Simulation summary

Within G0W0@ωB97X-D3(BJ)//ωB97X-D3(BJ), gaseous Te(NHMe)2 (name: bis(methylamido)tellurium) is found to have a BE of occupied level 1 (levels counted from the highest, degeneracies grouped) of 8.0 eV.
gaseous MoOF4 (name: tetrafluorooxomolybdenum) was studied in G0W0@ωB97X-D3(BJ)//ωB97X-D3(BJ) (remark: not checked against measurements), where its BE of occupied level 1 (levels counted from the highest, degeneracies grouped) equals 14.6 eV, its BE of occupied level 2 (levels counted from the highest, degeneracies grouped) equals 14.9 eV, its BE of occupied level 3 (levels counted from the highest, degeneracies grouped) equals 15.3 eV, its BE of occupied level 4 (levels counted from the highest, degeneracies grouped) equals 15.7 eV, its BE of occupied level 5 (levels counted from the highest, degeneracies grouped) equals 16.1 eV and its BE of occupied level 6 (levels counted from the highest, degeneracies grouped) equals 16.8 eV.
gaseous GaF3(py) (name: trifluoro(pyridine)gallium) was studied in G0W0@ωB97X-D3(BJ)//ωB97X-D3(BJ), where its BE of occupied level 1 (levels counted from the highest, degeneracies grouped) equals 11.1 eV.
Within G0W0@ωB97X-D3(BJ)//ωB97X-D3(BJ), gaseous Ir(EtCp)(CO)2 (name: dicarbonyl(ethylcyclopentadienyl)iridium) (remark: not checked against measurements) is found to have a BE of occupied level 1 (levels counted from the highest, degeneracies grouped) of 7.4 eV, a BE of occupied level 2 (levels counted from the highest, degeneracies grouped) of 8.3 eV, a BE of occupied level 3 (levels counted from the highest, degeneracies grouped) of 9.3 eV, a BE of occupied level 4 (levels counted from the highest, degeneracies grouped) of 9.9 eV, a BE of occupied level 5 (levels counted from the highest, degeneracies grouped) of 10.1 eV and a BE of occupied level 6 (levels counted from the highest, degeneracies grouped) of 10.7 eV.
Within G0W0@ωB97X-D3(BJ)//ωB97X-D3(BJ), gaseous GeFCl2 (name: dichlorofluorogermyl radical) (remark: not checked against measurements) is found to have a BE of occupied level 1 (levels counted from the highest, degeneracies grouped) of 10.3 eV, a BE of occupied level 2 (levels counted from the highest, degeneracies grouped) of 12.4 eV, a BE of occupied level 3 (levels counted from the highest, degeneracies grouped) of 12.7 eV, a BE of occupied level 4 (levels counted from the highest, degeneracies grouped) of 13.0 eV, a BE of occupied level 5 (levels counted from the highest, degeneracies grouped) of 13.4 eV and a BE of occupied level 6 (levels counted from the highest, degeneracies grouped) of 13.7 eV.
Within G0W0@ωB97X-D3(BJ)//ωB97X-D3(BJ), gaseous W(N2) (name: (dinitrogen)tungsten) (remark: not checked against measurements; a ground state's spin is unsure) is found to have a BE of occupied level 1 (levels counted from the highest, degeneracies grouped) of 6.3 eV, a BE of occupied level 2 (levels counted from the highest, degeneracies grouped) of 7.9 eV, a BE of occupied level 3 (levels counted from the highest, degeneracies grouped) of 8.2 eV, a BE of occupied level 4 (levels counted from the highest, degeneracies grouped) of 8.7 eV, a BE of occupied level 5 (levels counted from the highest, degeneracies grouped) of 16.0 eV and a BE of occupied level 6 (levels counted from the highest, degeneracies grouped) of 16.5 eV.
Within G0W0@ωB97X-D3(BJ)//ωB97X-D3(BJ), gaseous SiH2(PMe3) (name: dihydrido(trimethylphosphine)silicon) is found to have a BE of occupied level 1 (levels counted from the highest, degeneracies grouped) of 7.4 eV, a BE of occupied level 2 (levels counted from the highest, degeneracies grouped) of 10.2 eV, a BE of occupied level 3 (levels counted from the highest, degeneracies grouped) of 10.6 eV, a BE of occupied level 4 (levels counted from the highest, degeneracies grouped) of 12.7 eV, a BE of occupied level 5 (levels counted from the highest, degeneracies grouped) of 14.4 eV and a BE of occupied level 6 (levels counted from the highest, degeneracies grouped) of 14.9 eV.
gaseous SnMe3Br (name: bromotrimethyltin) was studied in G0W0@ωB97X-D3(BJ)//ωB97X-D3(BJ), where its BE of occupied level 1 (levels counted from the highest, degeneracies grouped) equals 9.9 eV.
gaseous Zn(acac) (name: (acetylacetonato)zinc) was studied in G0W0@ωB97X-D3(BJ)//ωB97X-D3(BJ) (remark: not checked against measurements), where its BE of occupied level 1 (levels counted from the highest, degeneracies grouped) equals 7.4 eV, its BE of occupied level 2 (levels counted from the highest, degeneracies grouped) equals 8.9 eV, its BE of occupied level 3 (levels counted from the highest, degeneracies grouped) equals 9.9 eV, its BE of occupied level 4 (levels counted from the highest, degeneracies grouped) equals 11.4 eV, its BE of occupied level 5 (levels counted from the highest, degeneracies grouped) equals 12.4 eV and its BE of occupied level 6 (levels counted from the highest, degeneracies grouped) equals 13.1 eV.
Within G0W0@ωB97X-D3(BJ)//ωB97X-D3(BJ), gaseous Nb(NEt2) (name: (diethylamido)niobium) (remark: not checked against measurements) is found to have a BE of occupied level 1 (levels counted from the highest, degeneracies grouped) of 6.3 eV, a BE of occupied level 2 (levels counted from the highest, degeneracies grouped) of 6.5 eV, a BE of occupied level 3 (levels counted from the highest, degeneracies grouped) of 8.5 eV, a BE of occupied level 4 (levels counted from the highest, degeneracies grouped) of 10.9 eV, a BE of occupied level 5 (levels counted from the highest, degeneracies grouped) of 12.1 eV and a BE of occupied level 6 (levels counted from the highest, degeneracies grouped) of 12.6 eV.
gaseous GeCl3(OCH2CF3) (name: trichloro(2,2,2-trifluoroethoxy)germane) was studied in G0W0@ωB97X-D3(BJ)//ωB97X-D3(BJ), where its BE of occupied level 1 (levels counted from the highest, degeneracies grouped) equals 11.9 eV, its BE of occupied level 2 (levels counted from the highest, degeneracies grouped) equals 12.2 eV, its BE of occupied level 3 (levels counted from the highest, degeneracies grouped) equals 12.5 eV, its BE of occupied level 4 (levels counted from the highest, degeneracies grouped) equals 12.5 eV, its BE of occupied level 5 (levels counted from the highest, degeneracies grouped) equals 12.6 eV and its BE of occupied level 6 (levels counted from the highest, degeneracies grouped) equals 13.0 eV.
Within G0W0@ωB97X-D3(BJ)//ωB97X-D3(BJ), gaseous CH2FCF3 (name: 1,1,1,2-tetrafluoroethane) is found to have a BE of occupied level 1 (levels counted from the highest, degeneracies grouped) of 13.8 eV, a BE of occupied level 2 (levels counted from the highest, degeneracies grouped) of 14.3 eV, a BE of occupied level 3 (levels counted from the highest, degeneracies grouped) of 15.6 eV, a BE of occupied level 4 (levels counted from the highest, degeneracies grouped) of 16.1 eV, a BE of occupied level 5 (levels counted from the highest, degeneracies grouped) of 16.4 eV and a BE of occupied level 6 (levels counted from the highest, degeneracies grouped) of 17.2 eV.